Calculated properties

LC-ωPBE-D3(BJ)/SMD//B3LYP-D4 run on water attack on a Si(OH)₃-CH₂SiH₃ cluster representing SiC or SiCO with Si–C bond rupture in aqueous medium, extra explicit H2O: 6, medium: pure water, mechanism: associative (remark: this method missed its lab check; in ωB97M-V/SMD it lies below a neighboring minimum, so is no barrier from that side) finished: Gibbs free energy of the first transition state (Si-O bond formation) relative to the separated reactants at 25 °C = 67.5 kJ/mol
ωB97M-V/C-PCM//B3LYP-D4 run on wet chemical oxidation of the Si-Ge bond in SiGe (cluster model Si(GeH₃)₂(OH)-GeH₃) by aqueous H₂SO₅, extra explicit H2O: 3, etchant: 1 M and preassociated, oxidation: multistep (remark: this method missed its lab check; in ωB97M-V/SMD it lies below a neighboring minimum, so is no barrier from that side) finished: ΔG‡(TS1) relative to separated reactants (Si–O formation + 2 H transfers, 25 °C) = 76.1 kJ/mol